Computed values

Sc4AlInN6 (Pm) by r²SCAN+D3(BJ)-ATM (remark: doubtful: it includes the strain energy of another functional's geometry) -> ΔE_mix vs. P21/m Sc2InN3 and P21/m Sc2AlN3 28.38 meV per atom